crystal; symmetry; case; method; result
Sc6SbAs3S2; No. 2; -; r2SCAN+SOC; mean density of states in a window of roughly ±0.4 eV centred on EF 0.326 states/eV per atom
ZrNi2Si2; I4/mmm; Al substituting for Ni, 1 in 10; r2SCAN+rVV10; mean density of states in a window of roughly ±0.4 eV centred on EF 0.451 states/eV per atom
Ir5Co3Rh; No. 44; -; v2-sregTM; "mean density of states in a window of roughly ±0.4 eV centred on EF 1.217 states/eV per atom; spin polarization near the Fermi level 5.63 %; largest single-site spin moment (m_max) 1.326 μ_B"
Au2AgZn; P4/mmm; -; r2SCAN+SOC; mean density of states in a window of roughly ±0.4 eV centred on EF 0.256 states/eV per atom
ZnV8; No. 139; neutral vanadium monovacancy (next to 13 V and 1 Zn), 27-atom simulation cell; HSE06; mean density of states in a window of roughly ±0.4 eV centred on EF 0.834 states/eV per atom
In2AgMnSe4; No. 121; -; r2SCAN; "mean density of states in a window of roughly ±0.4 eV centred on EF 0.309 states/eV per atom; spin polarization near the Fermi level -28.01 %; largest single-site spin moment (m_max) 4.370 μ_B"
In3AuTi4; No. 123; -; r2SCAN; mean density of states in a window of roughly ±0.4 eV centred on EF 0.861 states/eV per atom
MAX-phase GaV2C; -; -; LDA; mean density of states in a window of roughly ±0.4 eV centred on EF 0.583 states/eV per atom